First-principles data

hexagonal TaN (P-6m2, no. 187), Sb-for-N substitution by r²SCAN (remark: not checked against measurements) => solution energy (against bulk Sb and N2) 11.37 eV
polar orthorhombic ZrO2 (space group Pca2_1) with 9.38% of the cations replaced by Sc and 9.38% by V, fully relaxed, one Zr26Sc3V3O64 SQS, uniform switching through the tetragonal P4_2/nmc structure by PBEsol (remark: the same calculation in r2SCAN+rVV10 missed its lab check; real films switch at far lower fields) => intrinsic coercive field from the path's steepest slope (forward) 6.2 MV/cm, intrinsic coercive field from the path's steepest slope (backward) 9.4 MV/cm
β-Si3N4 (P63/m), C on Si's site next to Ti on Si's site, net spin 0 μB at charge -2 and 1 μB at charge -3, in a metastable form at charge -2 by DD-r2SCAN (remark: it has rearranged away from the named sites; such barriers missed their lab check, and real ones can be far lower) => classical capture barrier from the configuration-coordinate curves (electron capture at charge -2) 0.62 eV, Marcus capture barrier (electron capture at charge -2) 0.59 eV
monoclinic ZrO2 (P21/c, no. 14), C–Ca defect pair (C_O–Ca_Zr), charge -1, spin 1/2, on the O site with 3 Zr at a mean 2.09 Å, about C1 symmetry, nucleus: Zr with 6 O at 2.05 to 2.31 Å and 1 C at 2.25 Å, 2.25 Å from the atom with the most spin by DD-PBE0 on HSE06 geometries (remark: the isotropic part lacks core polarization) => axial ⁹¹Zr hyperfine coupling b (A∥ = a + 2b) -1.64 MHz